Computed values

1. AuGe3Sr2 (No. 69), Ag_Au, 1/4 substitution: hybrid DFT (HSE06) DOS near EF (about ±0.4 eV) 0.161 states/eV per atom
2. Al6IrRh5 (No. 12), Zn_Al (next to 2 Ir and 6 Rh), 1/18 substitution: DFT (r2SCAN) DOS near EF (about ±0.4 eV) 0.269 states/eV per atom
3. Zr3Ti2Pt3 (P63/mcm): HISS DOS near EF (about ±0.4 eV) 0.625 states/eV per atom
4. CaRu2P2 (I4/mmm): HISS DOS near EF (about ±0.4 eV) 0.202 states/eV per atom
5. Ti5In2N3 (R-3m), Pb substituting for In, 1 in 8: DFT (r2SCAN) DOS near EF (about ±0.4 eV) 0.521 states/eV per atom
6. Mo3Ta4W2 (No. 164), Cr_Mo (8-fold site), 1/12 substitution: DFT (r2SCAN) DOS near EF (about ±0.4 eV) 0.625 states/eV per atom
7. AgInSr6 (No. 12), V_Ag⁰, supercell size: 32 atoms: optB88-vdW DOS near EF (about ±0.4 eV) 0.924 states/eV per atom
8. Al7AuSr2 (No. 99), Ga_Al (site 1 of 5), 1/28 substitution: SCAN+rVV10 DOS near EF (about ±0.4 eV) 0.281 states/eV per atom
9. La6Ir2PtNi (R3), neutral Ir vacancy (next to 6 La and 1 Ni), 30-atom cell: hybrid DFT (HSE06) DOS near EF (about ±0.4 eV) 0.717 states/eV per atom
10. Hf2Ti3Al2C3 (R-3m), Sc substituting for Ti (3-fold site), 1 in 12: SG4 DOS near EF (about ±0.4 eV) 0.355 states/eV per atom
11. NbW3CN3 (Cm): DFT (r2SCAN) DOS near EF (about ±0.4 eV) 0.356 states/eV per atom
12. Mo2NbSi8W (No. 139), W_Mo⁰, supercell size: 24 atoms: WC DOS near EF (about ±0.4 eV) 0.234 states/eV per atom
13. La3OZr (No. 221): MGGAC DOS near EF (about ±0.4 eV) 1.000 states/eV per atom
14. Al2N2TaTi3 (No. 156): hybrid DFT (HSE06) DOS near EF (about ±0.4 eV) 0.322 states/eV per atom
15. Mg11YCu (C2/m), Li substituting for Mg (next to 1 Cu, 9 Mg and 2 Y), 4.55% Li: DFT (r2SCAN) DOS near EF (about ±0.4 eV) 0.423 states/eV per atom
16. Al3Cu10Ga2Zn (No. 38): DFT (PBEsol) DOS near EF (about ±0.4 eV) 0.214 states/eV per atom
17. RhSc3Zn8 (No. 8): DFT (r2SCAN) DOS near EF (about ±0.4 eV) 0.470 states/eV per atom
18. Sb2ScY (No. 164), Sb_i⁰, supercell size: 36 atoms: r2SCAN+SOC DOS near EF (about ±0.4 eV) 0.250 states/eV per atom
19. AgAl3Ta2 (No. 194), Ag_Ta⁰, supercell size: 36 atoms: DFT (LDA) DOS near EF (about ±0.4 eV) 0.354 states/eV per atom
20. LaNb2Ni9 (No. 12): hybrid DFT (HSE06) DOS near EF (about ±0.4 eV) 0.719 states/eV per atom
21. PtNiGe2 (P21/m), Au substituting for Pt, 25% Au: r2SCAN+rVV10 DOS near EF (about ±0.4 eV) 0.340 states/eV per atom
22. Au6In (No. 123): HISS DOS near EF (about ±0.4 eV) 0.258 states/eV per atom
23. Hf4Ta2Al3C3 (C2/c), neutral Al vacancy (site 1 of 2), 24-atom cell: BEEF-vdW DOS near EF (about ±0.4 eV) 0.465 states/eV per atom
24. C3Hf7N5Zr (No. 156): optB88-vdW DOS near EF (about ±0.4 eV) 0.271 states/eV per atom